Calculated properties

Task: estimate the PBEsol on HSE06 geometries result for substitutional Mo on the Si site in 3C-carborundum [F-43m] (3C polytype, charge +1, spin 1/2, about D2d symmetry, nucleus: Mo with 4 C at 1.98 Å, part of the defect and with the most spin) (remark: not checked against measurements).
Answer: eQV_zz/h for ⁹⁵Mo -4.97 MHz

Q: What does r2SCAN on HSE06 geometries give for substitutional Mo on the Ti site in rutile (titania) (charge 0, spin 1, about C2h symmetry, nucleus: Mo with 6 O at 1.97 to 2.05 Å, part of the defect and with the most spin) (remark: not checked against measurements)?
A: The eQV_zz/h for ⁹⁵Mo is 3.42 MHz.